At the rVV10 level, SnPBr [P3m1] shows a lowest optical phonon at the zone centre (negative if imaginary) of 27.98 cm⁻¹.